First-principles data

Task: estimate the r2SCAN result for ZrSi₂ (zirconium silicide) in P6₂22, #180.
Answer: C11 270 GPa, C12 65.9 GPa, C13 49.1 GPa, C33 361 GPa and C44 88.5 GPa

Q: What does r²SCAN+rVV10 give for Ce₄RuAt₅ in C2/m, #12?
A: The electron effective mass along [010] is 1.5 m₀, the effective mass m_n* for electrons 8° away from the a axis is 7.3 m₀ and the electron effective mass at 8° from c* is 12 m₀.

Q: What does r2SCAN give for Mg2Pd4AuSb in R-3m?
A: The interband contribution to ε_2 at 0.5 eV is 103, the interband contribution to ε_2 at 0.75 eV is 31, the interband contribution to ε_2 at 1 eV is 16, the interband contribution to ε_2 at 1.25 eV is 12, the interband contribution to ε_2 at 1.5 eV is 11 and the interband contribution to ε_2 at 2 eV is 8.7.

Task: estimate the r²SCAN+rVV10 result for RbMnNpS₄ (rubidium manganese neptunium sulfide) in P2₁/m, #11.
Answer: mean Bader atomic volume of rubidium 27.5 Å^3, mean Bader atomic volume of manganese 11.1 Å^3, mean Bader atomic volume of neptunium 19.4 Å^3 and mean Bader atomic volume of sulfur 28.7 Å^3

Task: estimate the r2SCAN result for MgCuIn₄ intermetallic in I4/mcm, #140.
Answer: N(E_F) 0.32 per eV per atom

Q: What does r2SCAN give for MnFeNi₁₄ intermetallic in P4/mmm, #123?
A: The plasma frequency is 5.69 eV, the root-mean-square Fermi velocity is 3.43 ×10⁵ m/s, the ρ·λ is 8.22 ×10⁻¹⁶ Ω m², the minimum plasma frequency is 5.64 eV, the maximum plasma frequency is 5.72 eV and the resistivity × MFP along the best axis is 8.08 ×10⁻¹⁶ Ω m².

Q: What does r²SCAN+rVV10 give for RbCeZnTe3 in Cmcm?
A: The unsigned on-site spin magnetic moment (Ce, w/ SOC) is 1.04 μB.

Task: estimate the r2SCAN result for ZrAuB (zirconium gold boride) in Cmcm, #63.
Answer: magnitude of the B quadrupole coupling constant 0.570 MHz and highest NQR transition frequency for B 0.290 MHz